DFT results

formula; case; functional; energy relative to the main interface site (in place of P, in the interior of In0.5Ga0.5P) [eV]; energy relative to the main interface site (in place of P, in the seventh atomic layer of In0.5Ga0.5P) [eV]; energy relative to the main interface site (in place of P, in the third atomic layer of In0.5Ga0.5P) [eV]; energy relative to the main interface site (in place of P, in the first atomic layer of In0.5Ga0.5P) [eV]; energy relative to the main interface site (in place of P, in the second atomic layer of In0.5Al0.5P) [eV]; energy relative to the main interface site (in place of P, in the interior of In0.5Al0.5P) [eV]
substitutional Te on the P site at the In0.5Al0.5P/In0.5Ga0.5P(001) interface; areal density 1.55 × 10¹⁴ cm⁻²; r²SCAN; -0.04; -0.03; 0.00; 0.05; 0.11; 0.10